Simulation summary

Formula, Symmetry, Case, Method, Remark, Result
NaBeSb (sodium beryllium antimonide), "P6₃/mmc, No. 194", -, Boltzmann equation in r2SCAN, -, "share of the lattice thermal conductivity that is tunnelling between modes at 300 K by the Boltzmann equation in r2SCAN 0.76 %; ratio of the best direction's lattice thermal conductivity to the worst's at 300 K by the Boltzmann equation in r2SCAN 6.55; lattice thermal conductivity in its worst direction at 300 K by the Boltzmann equation in r2SCAN 1.43 W/(m K); mean width of the phonons, as a share of their frequency, at 300 K by the Boltzmann equation in r2SCAN 2.19 %; mean lattice thermal conductivity in r2SCAN at 300 K 6.7 W/(m K)"
Fe₈Al₂Si (iron aluminum silicide), "C2/m, No. 12", transition: Curie, r2SCAN disordered spins, -, mean-field Curie temperature from disordered spins 1779 K
BaHfN₂ (barium hafnium nitride), "P4/nmm, No. 129", -, r²SCAN, -, density 7.93 g/cm³; energy above competing phases -120 meV/atom
Ba2ErNbO6, Fm-3m, -, r2SCAN0, without LO-TO splitting, highest zone-center phonon 844 cm⁻¹